Calculated properties

Ta3Cu (Cmmm, no. 65), at 8 gigapascals by DFT-HSE06 -> density of electronic states g(E) within roughly 0.2 eV on either side of the Fermi level 0.642 states/eV per atom, Fermi-surface average of vF 4.924 10⁵ m/s
LaCuAuGa2 (I-4m2, no. 119) by PET-OMAD-S (machine-learned potential) (remark: without LO-TO splitting) -> highest-frequency Γ mode without LO–TO splitting 203 cm⁻¹
HfCoGa2 (Cmcm, no. 63), (100)-plane biaxial strain: -1% by DFT-HSE06 -> theoretical bandgap 0.00 eV
Hf3MoC4 (I4/mmm, no. 139) by DFT-PBEsol -> heat of formation -0.74 eV atom⁻¹
Sc3Hf2TaPt6 (Cmmm, no. 65) by DFT-HSE06 -> volume 18.0 Å3/atom
CdI3 (C2, no. 5), (100)-plane biaxial strain: +2.4% by DFT-PBEsol -> volume 44.8 Å3/atom
Ta6Mo (I4/mmm, no. 139), (110)-plane biaxial strain: -1.5% by PET-OMat-S (machine-learned potential) -> volume 17.7 Å3/atom
Ni4CuIn (F-43m, no. 216) by MACE-MPA-0 (machine-learned potential) (remark: without LO-TO splitting) -> highest-frequency Γ mode without LO–TO splitting 346 cm⁻¹
LiNbTe2 (P63/mmc, no. 194) by DFT-PBEsol -> bulk modulus B0 56 GPa
Nb2ReS3Se3 (Cm, no. 8) by HSEsol -> density of electronic states g(E) within roughly 0.2 eV on either side of the Fermi level 0.289 states/eV per atom
Sc4PtAuAg6 (I4mm) by DFT-r2SCAN -> C33 178.6 GPa, C44 50.82 GPa, Poisson's ratio (Voigt–Reuss–Hill average) 0.330, speed of sound (longitudinal, polycrystalline) 4.199 km/s, polycrystalline shear wave velocity 2.113 km/s, ΘD (elastic) 267.7 K
PtAuF6 (R-3, no. 148), at 4 gigapascals by DFT-PBEsol -> volume 12.8 Å3/atom
CeFe2Mg3 (P6/mmm, no. 191) by DFT-PBEsol (remark: doubtful) -> density of electronic states g(E) within roughly 0.4 eV on either side of the Fermi level 2.032 states/eV per atom, largest atomic spin magnetic moment 2.445 μB
Cu2InAlO4 (P2/m), -1% biaxial strain in the (100) plane by DFT-HSE06 -> theoretical bandgap 2.10 eV
TeO3 (P6322, no. 182) by DFT-r2SCAN -> unit cell dimension a 4.761 Å, unit-cell edge length c 4.444 Å, crystal density 6.686 g/cm3, mean NN distance 1.925 Å [experimental value: TeO3 (R-3c): density = 5.07 g/cm³]
InBAsSb (P4/mmm, no. 123) by DFT-HSE06 -> heat of formation 0.83 eV atom⁻¹
As2S3 (Pnma, no. 62) by rev-vdW-DF2 -> heat of formation -0.22 eV atom⁻¹ [experimental value: As2S3 (amorphous): formation enthalpy = -66.9 kJ/mol, or -0.139 eV/atom (298.15 K)]
Lu2Pt2O7 (Fd-3m, no. 227), (111)-plane biaxial strain: -2.4% by DFT-r2SCAN -> unit cell dimension a 10.02 Å, crystal density 11.28 g/cm3, mean NN distance 2.042 Å, min. O–1NN distance 1.993 Å, maximum first-shell bond length around oxygen 2.204 Å, lattice strain perpendicular to the (111) planes 1.997 %
UCoGa5 (P4/mmm, no. 123) by DFT-HSE06 -> density of electronic states g(E) within roughly 0.2 eV on either side of the Fermi level 0.299 states/eV per atom
BeO2 (Pa-3, no. 205) by HSE12s -> theoretical minimum vertical band gap 7.762 eV
YInAl2N4 (C2/m, no. 12) by DFT-r2SCAN -> ΘD (elastic) 675.4 K
Pb2H3Br (P-3m1, no. 164) by RPA@r2SCAN -> heat of formation 0.09 eV atom⁻¹
MoMn2Ga (Fm-3m, no. 225) by AM05 -> density of electronic states g(E) within roughly 0.2 eV on either side of the Fermi level 0.846 states/eV per atom, Fermi-surface average of vF 2.203 10⁵ m/s, electron spin polarization in an energy window around EF -69.35 %, largest atomic spin magnetic moment 0.598 μB
CsKGe2Bi2 (P3m1, no. 156) by DFT-PBEsol (remark: without LO-TO splitting) -> highest-frequency Γ mode without LO–TO splitting 188 cm⁻¹
LuPd2Sb (Fm-3m) by DFT-PBEsol -> volume 18.3 Å3/atom
Ca2CdH6 (I4/mmm, no. 139) by SevenNet-l3i5 (machine-learned potential) (remark: doubtful: it relaxed to a cell whose proportions differ from the given one's by over 8%) -> frequency of the lowest Γ-point optical mode (negative values denote imaginary frequencies) -70.64 cm⁻¹
MnFe2MgN (P4/mmm) by DFT-r2SCAN (remark: doubtful: it relaxed to a cell whose proportions differ from the given one's by over 8%) -> magnetic moment per atom 1.63 Bohr magnetons per atom
SrZnBiF (P4/nmm), +1% biaxial strain in the (001) plane by DFT-HSE06 -> volume 23.3 Å3/atom
CdCr2SnO6 (R3) by PBEsol+U -> largest atomic spin magnetic moment 2.911 μB
Sc2Te3 (Fmm2) by r2SCAN+D3(BJ) -> harmonic mean of the directional hole effective masses 0.335 m₀
NpNi2Si2 (I4/mmm, no. 139), (110)-plane biaxial strain: +1.5% by DFT-r2SCAN -> density of electronic states g(E) within roughly 0.4 eV on either side of the Fermi level 0.916 states/eV per atom, electron spin polarization in an energy window around EF -5.24 %
Ba2LaAcO4I2 (Pm), Amm2 order with 53% unlike pairs by DFT-HSE06 -> volume 26.8 Å3/atom